Simulation summary

bare Si(001)-(2×1) surface, biaxial strain +1.5%, reaction PH3(g) → PH2* + H* (dissociative adsorption) at the two atoms of one dimer (bare Si and bare Si), surface cell area 2.44 nm² by r²SCAN+rVV10 -> d_P-Si (new bond, final state) 2.27 Å, d_H-Si (new bond, final state) 1.49 Å